r2SCAN ΔSCF predicts that Ca on Ga's site next to Cl on O's site in β-Ga2O3 [C2/m] (charge 0, on the Ga site with 6 O at 1.94 to 2.07 Å and the O site with 3 Ga at 1.84 to 1.94 Å, atom: Ga with 3 O at 1.80 to 1.82 Å and 1 Cl at 2.24 Å, 2.2 Å from the defect) (remark: such values missed their lab check, which had only other elements) has a core-level Ga 2p binding-energy shift (relative to the same site in the perfect crystal) of 0.71 eV, a core-level Ga 2p binding-energy shift (relative to the mean over Ga's sites in the perfect crystal) of 0.76 eV, an initial-state part of the Ga 2p shift (relative to the same site in the perfect crystal) of 0.85 eV and a final-state (screening) part of the Ga 2p shift (relative to the same site in the perfect crystal) of -0.14 eV.
r2SCAN ΔSCF predicts that a Ga atom (with a share of the trapped electrons; neighbours O at 1.85 and 1.87 Å; H at 1.68 Å; nearest metal In at 2.62 Å; 1.59 Å from the defect) at an O vacancy with one H 2.7 Å away (charge -1; as H on metal; the missing O was bonded to 1 In, 1 Ga and 1 Zn; the metals nearest to the vacant site are In at 1.3 Å, Ga at 1.6 Å, Zn at 2.7 Å, In at 3.1 Å and Ga at 3.4 Å) in a-InGaZnO4 obtained at a quenching rate of 270 K ps⁻¹ (remark: not checked against measurements; a learned potential made the glass; metals trap two of the electrons, and in HSE06 such forms are almost never as stable as charge +1; without the cell's charged background, about 0.2 eV higher per unit of positive charge) has a core-level Ga 2p binding-energy shift (relative to its element's mean in the defect-free film) of -0.25 eV.
HSE06 ΔSCF on r2SCAN geometries gives a Ga atom (neighbours O at 1.85, 1.86 and 1.97 Å; H at 1.52 Å; nearest metal Ga at 2.99 Å; 1.52 Å from the defect) at interstitial H (charge -1; as H on metal; nearest metals Ga at 1.5 Å, Ga at 2.6 Å, Ga at 2.7 Å, In at 2.8 Å and Ga at 3.1 Å) in amorphous In-Ga oxide (In:Ga = 1:5) (remark: not checked against measurements; a learned potential made the glass; usually not the lowest form at this charge; includes a lasting rearrangement of the glass; without the cell's charged background, about 0.2 eV higher per unit of positive charge) a core-level Ga 2p binding-energy shift (relative to its element's mean in the defect-free film) of -0.43 eV.